## WMoS4 (P-6m2, no. 187), nitrogen substituting for sulfur, Wyckoff site 2h, x = 1/3, y = 2/3, z = 0.13
r2SCAN+rVV10 with HSE06 band edges results
number of unpaired electrons (q = 0): 1
number of unpaired electrons (q = -1): 0.00